| formula | case | functional | remark | result |
|---|---|---|---|---|
| asymmetric 21.8° grain boundary (1 -5 3)/(1 -17 5) (Σ21) in CsCl-type RhAl | - | r2SCAN meta-GGA | not checked against measurements | GBE 1.75 J m-2 |
| nitrogen substituting for oxygen in amorphous InGaZnO₄ with a low density of 5.53 g/cm³ | at an O site originally bonded to Ga at 1.88 Å, Zn at 1.99 Å, Ga at 2.02 Å, In at 2.31 Å | r2SCAN meta-GGA | a learned potential made the glass; not checked against measurements, and a related check on crystals missed; the RPA puts such levels lower in energy; one site in one model | transition level ε(+1/-1) measured down from the CBM 0.68 eV |
| the reaction Ta(N(CH3)2)5* → Ta(CH3NCH2)(N(CH3)2)4* + H* on Al-terminated Al3Ta(110) | - | rev-vdW-DF2 | the barrier may be too low, as DFT didn't follow the whole path | TS C···H distance (bond cleavage) 2.42 Å; absolute value of the transition-state imaginary frequency, frozen slab 44 cm^-1; net adsorbate charge at the transition state from Bader analysis -0.21 e; E_ZPE(TS) − E_ZPE(IS) -0.12 eV |
| interstitial N at the coincidence interface of C54 TiSi2(001) with Ta-terminated WC-type TaN(0001) | one solute atom per 1.38 nm², matched at 7:19 surface cells, rotated by 4.2°, TaN strained by -1.2% and -1.8%, with a the shortest axis and c the longest | RPBE | not checked against measurements; an idealized interface, with no sites tried inside the TaN | minimum segregation energy over all sites, referenced to an interstitial site in bulk TiSi₂ (negative = attractive) -2.16 eV |
| gas-phase ion-pair formation e⁻ + TiCpBr → TiBr⁺ + Cp⁻ + e⁻ | - | ωB97M-V//ωB97X-D3(BJ) | not checked against measurements; unsure, as CCSD(T) disagrees | thermochemical onset at 0 K 9.74 eV |
| Sr-deficient SrTiO₃ perovskite (1 Sr vacancy and 2 H on interstitial sites per 8 f.u.) | lowest-energy config. found, stress = 0, SG Pm, pseudocubic a ≤ b ≤ c, single domain, 0 K, const. strain | DFT-LDA | the same calculation in r2SCAN+rVV10 missed its lab check; the cell is polar, so this may be a frozen ferroelectric's response; omits the quantum motion that keeps real SrTiO3 non-polar | avg. static dielectric constant κ 99.4; ε_s along a 141; static dielectric constant along b 114; static relative permittivity along the c axis 43.6 |
| N-for-O substitution in amorphous In-Zn oxide with 2 In to every 1 Zn | mean across sites | HSE06 (relaxed in HSE06) | a learned potential made the glass; not checked against measurements, and a related check on crystals missed | reaction energy ΔE for V_O (charge +2) + ½N₂ → filled site (charge -1) with E_F at the conduction band minimum (negative if favourable) 2.06 eV |
| the reaction Si3H8* → SiH3SiHSiH3* + H* on Ni/Si-terminated NiSi(010) (axes b < a < c) | - | optB88-vdW//rev-vdW-DF2 | not checked against measurements; an adsorbate has partly split; the surface itself rearranges; a bond is so stretched that an adsorbate may be little more than its pieces | ΔE_rxn (species adsorbed separately) -0.78 eV |
| the aqueous reaction SiF3(OSiH3) + H2O → SiH3(OH) + SiF3(OH) | undissociated molecules at 1 mol/L in pure water, no explicit solvent | LC-ωPBE-D3(BJ)/SMD//B3LYP-D4 | checked against only a few measurements | reaction Gibbs energy Δ_rG at 25 °C 3.7 kJ mol⁻¹ |
| the transition state of the gas-phase protolysis Mo(CH2CHCH2)Cp(CO)2 + HCl → MoCpCl(CO)2 + CH3CHCH2 | singlet path, step 2 of 2 | ωB97X-D3(BJ) | - | r(H–C) for the bond made in the reaction 1.16 Å; H–C Mayer BO (bond made in the reaction) 0.72 |
| anatase TiO2 with 2 Nd for Ti and 1 O vacancy in 12 formula units | lowest arrangement found, stress-free, space group P1, the ideal anatase cell's axes a ≤ b | GGA-PBEsol | not checked against measurements; the anatase cell is partly reconstructed | a 3.540 Å; b-axis lattice constant 3.671 Å; cell length c 11.230 Å; V/f.u. 36.32 Å^3; maximum lattice angle deviation from 90° 4.1 deg |
| adlayer of acac on Sc/Si-terminated ScSi(010) (axes c < a < b) | 1.6 nm² cell, acac: acetylacetonate | optB88-vdW//rev-vdW-DF2 | not checked against measurements | coverage-dependent average formation energy per adsorbate, θ = 0.6 nm⁻², relative to CH₄, H₂O and H₂ in the gas phase 1.87 eV; coverage-dependent average formation energy per adsorbate, θ = 2.5 nm⁻², relative to CH₄, H₂O and H₂ in the gas phase 1.72 eV; coverage-dependent average formation energy per adsorbate, θ = 3.1 nm⁻², relative to CH₄, H₂O and H₂ in the gas phase 1.84 eV |